Calculated properties

According to PET-OMat-S (machine-learned potential), SrCa3Au6Ag2 (space group F222) has a mean atomic volume of 24.1 Å³ per atom. At the HSE06 level, P$_\text{Se}$ (site 2 of 3) in Na$_2$GeSe$_3$ (space group P2$_1$/c) (1 in every 12 substituted) shows a lattice parameter a of 7.154 Å, a b of 16.27 Å, a lattice constant c of 6.080 Å, an average distance from the dopant site to its nearest neighbor of 2.255 Å and a relative change in volume per atom of -0.423 %. According to r2SCAN+SOC, the (0001) surface of Pd2Sn3 (space group P63/mmc) (13.0 Å film) has a surface energy γ of 0.86 J/m^2. According to HSE06, Mg$_\text{Fe}$ in Rb$_3$FeO$_3$ (space group C2/m) (1 in every 6 substituted) has a lattice parameter a of 7.434 Å, a b of 11.58 Å, a lattice constant c of 6.846 Å, an average distance from the dopant site to its 4 nearest neighbors of 2.002 Å and a relative change in volume per atom of 0.216 %. According to LDA, a sheet of Sn3PtS8 (space group R-3m) (1 layer) has a valence band maximum below the vacuum level of 6.64 eV. According to r2SCAN+D3(BJ), the (100) surface plane of TiRh$_5$ (space group Cmmm) (3.8 Å slab) has a surface energy γ of 3.09 J/m^2. At the rVV10 level, a 2D sheet of MnV$_2$S$_6$ (space group C2/m) (2 ML) (remark: doubtful) shows an energy of cleavage of 0.48 J/m^2. At the HSE06+D3(BJ) level, ZrSeTe (space group P2$_1$/m) (remark: doubtful) shows a calculated E$_g$ of 0.21 eV. According to PBEsol+DMFT, VB$_2$F$_8$ (space group C2/m) has a largest local d moment surviving at long times in the paramagnet of 2.988 μB and a maximum instantaneous local moment of a d shell of 3.000 μB. At the HSE06 level, the (010) surface of V2Ti2O7 (space group P-1) (10.0 Å film) (remark: doubtful: the reference from which the result counts may be unsound) shows a surface energy γ of 0.57 J/m^2. According to TM, ordered Ba$_{0.5}$Sr$_{0.375}$Ca$_{0.125}$Te (space group R$\bar{3}$m) (remark: doubtful: it includes the strain energy of another functional's geometry) has a formation energy per atom of -1.81 eV per atom. According to PBEsol, the (010) surface plane of ordered Ge$_{0.5}$Si$_{0.5}$O$_2$ (space group Cmmm) (6.1 Å slab) has an electron affinity (EA) of 5.50 eV.